Calculated properties

According to DFT (r2SCAN), cubic Ba$_{4}$Bi$_{3}$ZnO$_{12}$ (space group #229) has a mean Bader basin volume V$_{Bader}$ of Ba of 23.2 Å³, a mean Bader basin volume V$_{Bader}$ of Bi of 12.6 Å³, a mean Bader basin volume V$_{Bader}$ of Zn of 9.2 Å³ and a mean Bader basin volume V$_{Bader}$ of O of 13.9 Å³.

At the DFT (r2SCAN) level, orthorhombic NbFeNiRu (space group #47) shows a net spin moment of 0.66 μB/atom.

According to DFT (r2SCAN), orthorhombic La$_{3}$Ga$_{2}$Al$_{3}$ (space group #63) has a N_5d(E$_{F}$) of La in states/(eV·La atom) of 0.98, a N_4f(E$_{F}$) of La in states/(eV·La atom) of 0.060, a N_4s(E$_{F}$) of Ga in states/(eV·Ga atom) of 0.012, a N_4p(E$_{F}$) of Ga in states/(eV·Ga atom) of 0.23 and a N_3p(E$_{F}$) of Al in states/(eV·Al atom) of 0.31.

According to DFT (r2SCAN), monoclinic Sr$_{3}$Al$_{4}$Si$_{2}$ (space group #12) has a formation energy from the elements of -0.41 eV per atom.